According to PBEsol, the (010) surface of Ta2O5 [Cmmm] (t_film = 6.5 Å) has an ionisation energy of 5.65 eV.
At the PBEsol level, a neutral Si vacancy in Si2N2O [Cmc21] (30-atom cell) shows a cell spin magnetic moment of 4 μB and a maximum site-projected spin moment of 0.572 μB.
At the MACE-MPA-0 (machine-learned potential) level, a neutral vacant germanium site (site 8 of 8) in SiGe2 [P3m1] (36-site supercell, μ_Ge at the Ge-rich limit) shows a formation energy E_f of 1.97 eV.
According to PBEsol, Al10Sb5PAs4 [P1] has a V/N of 25.6 Å3/atom.
According to PBE, the (010) surface of TiRuO4 [Cmmm] (10.0 Å film) has an average nearest-neighbor distance ⟨dNN⟩ of 1.922 Å, a film thickness t from the outermost nuclear positions of 9.205 Å and a smallest interatomic separation of 1.822 Å.
According to PBEsol, the (11-20) surface of WNbCN [P3m1] (t_film = 8.7 Å) has a D(E) averaged from about 0.2 eV below to about 0.2 eV above EF of 0.507 states/eV per atom.
According to PBEsol+D3, I substituting for Se in In2SeS [R3m] (1 in 7) (remark: doubtful) has a cell spin magnetic moment of 0.006 μB and a maximum site-projected spin moment of 0.001 μB.
At the PBEsol level, a neutral vacant hafnium site in ordered Hf0.5Zr0.5N [P-3m1] (supercell of 32 atoms) shows a D(E) averaged from about 0.4 eV below to about 0.4 eV above EF of 0.267 states/eV per atom.